Task: estimate the HSE06 result for AuO2F4 (P-1, triclinic).
Answer: calculated smallest direct gap 1.30 eV

Task: estimate the r2SCAN result for Pt4PdSe8 (R-3m, rhombohedral).
Answer: mean Bader basin volume V_Bader of Pd 18.6 Å³, mean Bader basin volume V_Bader of Pt 17.9 Å³ and mean Bader basin volume V_Bader of Se 25.3 Å³